First-principles data

Pt4GeSi [P-6m2] by r²SCAN => calculated density 15.89 g/cm3, avg. NN distance rNN 2.523 angstrom, length of lattice vector a 4.107 angstrom, length of lattice vector c 6.305 angstrom, average first-shell bond length around the Pt site 2.839 angstrom
K2NaAlF6 [Fm-3m] by HSE06@PBE => calculated energy gap 9.40 eV